| compound | space group | system | theory | result |
|---|---|---|---|---|
| Al$_{7}$Mn$_{5}$Sc | Imm2 | - | DFT-r2SCAN | bulk modulus 89 GPa |
| Y2RuIr3Ge4 | P-4m2 | 193Ir Mössbauer spectrum | DFT-r2SCAN | mean isomer shift against Ir metal 0.47 mm/s |
| In$_{2}$Mo$_{2}$O$_{7}$(SeO$_{3}$)$_{2}$·H$_{2}$O | C2/c | - | DFT-r2SCAN | mean Bader charge (In) 2.08 e; mean Bader charge (Mo) 2.79 e; mean Bader charge (H) 0.65 e; mean Bader charge (Se) 2.12 e; mean Bader charge (O) -1.09 e |
| Mg$_{7}$Sc$_{2}$ | P$\bar{3}$1m | - | DFT-r2SCAN | net moment 0.00 μB per atom |